DFT results

When the tin dioxide(0001) surface (P3₂21) (10.6 Å film) is calculated with SevenNet-l3i5 (machine-learned potential), the E_surf is 0.50 J/m^2.
When the CrB-type calcium monosilicide(001) surface (Cmcm) (9.7 Å film) is calculated with PBE+rVV10L (remark: doubtful: it includes the strain energy of another functional's geometry), the E_surf is 0.92 J/m^2.
When the (11-20) surface of CaInAl2As (P3m1) (4.4 Å film) is calculated with DFT-PBE, the E_vac − E_VBM is 4.15 eV.
We ran DFT-PBE on Al₃In₃Ga₂P₂As₆ (Pm) and found that its mean atomic volume is 25.4 A^3/atom.